compound	space group	system	functional	remark	result
adlayer of atomic Mo on Mo(110)	-	A = 1.12 nm²	RPBE//rev-vdW-DF2	not checked against measurements; lies above a mixture of thinner and denser layers in rev-vdW-DF2	average formation energy per adsorbate with respect to solid Mo, 3.6 adsorbates/nm² 0.61 eV; average formation energy per adsorbate with respect to solid Mo, 5.3 adsorbates/nm² 0.56 eV; average formation energy per adsorbate with respect to solid Mo, 7.1 adsorbates/nm² 0.40 eV; average formation energy per adsorbate with respect to solid Mo, 8.9 adsorbates/nm² 0.37 eV; average formation energy per adsorbate with respect to solid Mo, 10.7 adsorbates/nm² 0.24 eV; average formation energy per adsorbate with respect to solid Mo, 12.5 adsorbates/nm² 0.16 eV
sapphire (Al₂O₃)	-	Pd replacing Al, M_tot = 2 μ_B at q = -1, M_tot = 1 μ_B at q = -2	r²SCAN	this method missed its lab check	(-/2-) level relative to the valence band maximum 5.11 eV; (-/2-) level's depth below the conduction band minimum 2.04 eV
bare amorphous InGaZnO4	-	C atom (bonded to 3 H and C; one of 3 alike) of intact adsorbed dicobalt hexacarbonyl tert-butylacetylene, coverage 0.86 per nm²	HSE06 ΔSCF on r2SCAN+rVV10 geometries	not checked against measurements; one small patch, and a learned potential made the glass	core-level C 1s binding-energy shift (relative to C bonded to 3 H and C in gaseous CCTBA) -0.03 eV
reaction Ni(acac)2(g) + 4 SiH2Cl2(g) → NiSi2(s) + 2 CH3C(O)CHCCH2(g) + 2 SiCl2(g) + H2(g) + 4 HCl(g) + 2 H2O(g)	-	acac: acetylacetonate	rev-vdW-DF2	this method missed its lab check, putting depositions too far uphill	ΔEel for the reaction 7.93 eV; Gibbs reaction energy at 200 °C, all gases at 1 bar each 3.19 eV; Gibbs reaction energy at 300 °C, all gases at 1 bar each 2.27 eV; Gibbs reaction energy at 400 °C, all gases at 1 bar each 1.36 eV
pašavaite (Pd₃Pb₂Te₂)	-	structure optimized with r2SCAN, axes chosen so that b > c > a	r2SCAN+SOC + Boltzmann transport with a constant mean free path	the same calculation in r2SCAN missed its lab check	1/(e·abs(mean RH)) at 295 K 1.91 ×10²² cm⁻³; Hall mobility per nm of mean free path at 295 K 0.945 cm²/Vs
amorphous HfO2 with 6.7 OH per nm²	-	Hf atom (bonded to 4 I, and to 2 O of the surface) of intact adsorbed HfI4, coverage 0.84 per nm²	r2SCAN+rVV10	one small patch, and a learned potential made the glass	shortest Hf-I bond distance 2.75 Å; Hf-I bond length (max) 2.90 Å; shortest Hf(adsorbate)–O(surface) bond length 2.12 Å; longest Hf–O(surf) bond length 2.13 Å; height above the topmost non-hydrogen atom of the adsorbate-free surface 0.5 Å
breaking of the Si-O bond in a cluster model of SiO₂, Si(OH)F₂-OSiH₃, on reaction with NH₃ in the aqueous phase	-	associative pathway, 3 additional explicit waters, etchant concentration 1 mol/L	ωB97M-V/SMD//B3LYP-D4	this method missed its lab check	electronic energy of the entrance-channel complex relative to the separated-reactant asymptote -65.6 kJ/mol; electronic energy of transition state 1 (silicon–nitrogen bond formation) referenced to the infinitely separated reactants -36.7 kJ/mol; electronic energy ΔE of the first intermediate (an adduct) with the separated reactants as zero -68.2 kJ/mol; ΔEel(TS2, Si–O formation) vs. separated reactants -40.2 kJ/mol; Eel(INT2, adduct) − Eel(separated reactants) -60.9 kJ/mol; ΔE_elec of the third TS (3 H transfers) relative to the isolated reactants -21.3 kJ/mol
amorphous SiO2 with 4.1 OH per nm²	-	reaction O-H* + SiMe3(NEt2) → O-SiMe3* + HNEt2 (SiMe3(NEt2) = (diethylamino)trimethylsilane), 1.45 nm² cell, gas at 10 Pa	transition-state theory on ωB97M-V//r2SCAN+rVV10	not checked against measurements; one patch of a glass that a learned potential made; the reference surface relaxed to a lower form; the slab has a lower form	Arrhenius activation energy of the gaseous product's desorption step, 250 °C 0.50 eV; log10[k_des(product) (s⁻¹)] at 250 °C 11.8
Pt(111) (clean surface)	-	C atom (in C5H5Ru; bonded to H, 2 C and Ru; one of 5 alike) of the adsorbed product of the step RuCp2 → Ru(C5H5)* + C5H5*, surface coverage 0.94 nm⁻²	r2SCAN ΔSCF on r2SCAN+rVV10 geometries	its lab check passed, but had no case like this; the program warned about the relaxation's electronic state; the product may have lower forms	C 1s BE (vs. EF, one-point calibration to experiment) 284.41 eV
pair of neutral V and Fe atoms in vacuum	-	lowest state found, E(AB) − E(A) − E(B)	scalar-relativistic Hartree-Fock	not checked against measurements	V(r = 0.5 Å) 1067.8 eV; V(r = 0.6 Å) 535.4 eV; V(r = 0.7 Å) 284.2 eV; V(r = 0.8 Å) 160.9 eV; V(r = 0.9 Å) 96.29 eV; V(r = 1 Å) 59.81 eV
zinc-blende AlP	F-43m	H on P's site, neutral, H relaxed off the site, like an interstitial beside a vacancy	PBEsol (partly with r2SCAN force constants) + T-matrix and Boltzmann transport	the same calculation in r2SCAN missed its lab check	defect concentration for a 10% reduction in lattice thermal conductivity at 300 K 2.9e+18 cm⁻³; defect concentration for a 50% reduction in lattice thermal conductivity at 300 K 5e+19 cm⁻³
second transition state in the aqueous cleavage of the Si-O bond of Si(OH)3-OH by HF with H3PO4	-	3 further explicit waters, etchant at 1 mol/L, its parts already together, associative path; at this point: H transfer	ωB97M-V/SMD//B3LYP-D4	-	Si–O(leaving group) Wiberg bond index 0.48; IAO charge on the central Si atom 1.92 e; IAO charge on the leaving O -0.80 e
Ru(CH₂C(CH)CH₂)(CO)₃(ads) → Ru(CO)₃(ads) + CH₂C(CH)CH₂(ads) on Ru(0001)	-	-	harmonic transition-state theory on rev-vdW-DF2	this method missed its lab check on barriers; a ligand is bound by another atom than usual; only an estimate, as no saddle converged	log10(kf/s⁻¹) at 200 °C 7.8; log10(kf/s⁻¹) at 300 °C 8.9; log10(kf/s⁻¹) at 400 °C 9.6
the gas-phase reaction Si(CF3)(NMe2)3 → Si(CF3)(NMe2)2 + NMe2	-	-	PBE0-D3(BJ)	not checked against measurements	bond dissociation energy at 298 K (as an enthalpy) 389.1 kJ/mol; ΔS_rxn at 298 K and 1 bar 196 J/(mol K)
gas-phase dissociation Ge(OH)(acac)⁻ → Ge(OH) + acac⁻	-	acac: acetylacetonato	ωB97M-V//ωB97X-D3(BJ)	not checked against measurements	dissociation energy at 0 K 1.94 eV
amorphous In-Ga-Zn oxide (In:Ga:Zn = 3:2:1)	-	O atom (bonded to 1 In, 1 Ga and 1 Zn; 3.17 Å from the defect) at an O vacancy holding two H (charge +2; as one H on metal and a hydroxyl; the missing O was bonded to 2 In and 1 Zn; nearest metals In at 1.9 Å, Zn at 2.3 Å, In at 2.6 Å, Ga at 2.9 Å and Ga at 3.3 Å)	HSE06 on r2SCAN geometries	such values missed their lab check; a learned potential made the glass	¹⁷O quadrupolar coupling constant C_Q -5.45 MHz
RuAl	Pm3̄m	(100) facet, 17.9 Å slab, cut between atomic planes 1.49 Å apart, with Ru outermost on one side and Al on the other, reconstructed in a cell of 4.22 × 4.22 Å, on the side cut with Ru outermost, for the Al atom 1.47 Å below the outermost atom	r²SCAN	r2SCAN probably overstates the clean faces' magnetism	Bader charge 2.02 e; shortest aluminum-ruthenium distance 2.459 Å; on-site magnetic moment m 0.02 μB
NH₂/NH₃-terminated AlN(0001), with NH₂ on 3/4 and NH₃ on 1/4 of the topmost Al atoms	-	HfI4 adsorbed, supercell area 1.00 nm², p_gas = 10 Pa	transition-state theory on HSE06-D3(BJ)//r2SCAN+rVV10	not checked against measurements; the polar slab has an unscreened field	lg θeq for molecular adsorption at 250 °C, with no reactions considered 0.0
Y₆Pt₁₃Ga₄	Im3̄m	r2SCAN-relaxed structure	r²SCAN	-	average Fermi velocity 4.64 ×10⁵ m/s
gaseous Zr(NEtMe)	-	name: (ethylmethylamido)zirconium	ωB97M-V//ωB97X-D3(BJ)	a ground state's spin is unsure	Zr 5s character of the orbital vacated on vertical ionization 86 %; Zr 4d character of the orbital vacated on vertical ionization 9 %; RMS radius of the orbital vacated by vertical ionization 2.1 Å
an interstitial O2 molecule in amorphous In2O3	-	mean over sites beside voids	DD-PBE0	a learned potential made the glass; not checked against measurements, and a related check on crystals missed	effective correlation energy U 0.22 eV
superlattice of alternating rutile TiO₂ and GeO₂ layers in the (110) orientation	-	period of 2 + 2 cation planes, relaxed to zero stress	r2SCAN+rVV10	not checked against measurements	relative energy vs. 0.5 rutile TiO₂ + 0.5 rutile GeO₂ 35.3 meV per formula unit
bare W(110) slab	-	reaction HfCp(NMe2)3 → C11H22HfN3* + H* (by C-H scission; HfCp(NMe2)3 = (cyclopentadienyl)tris(dimethylamido)hafnium) at a full inhibitor layer of butylamine (bound by BuNH2 → C4H10N* + ½ H2; 6.1 per nm²), less one molecule per cell,, supercell area of 1.48 nm²	r2SCAN+rVV10	not checked against measurements; from a constrained structure, not a true saddle; the inhibitors move aside, over an unknown barrier	saddle-point energy relative to the isolated reactants 4.78 eV; Ea from the adsorbed state 5.52 eV; increase in TS energy caused by the inhibitor, relative to the uninhibited surface, each at its best site 7.99 eV
hydroxylated monoclinic ZrO2(-111), with 4.5 bridging OH per nm²	-	reaction O-H* + HfCpCl3 → O-HfCl3* + CpH (HfCpCl3 = trichloro(cyclopentadienyl)hafnium), 1.33 nm² cell	r2SCAN+rVV10	-	d_Hf-O (new bond, product state) 1.86 Å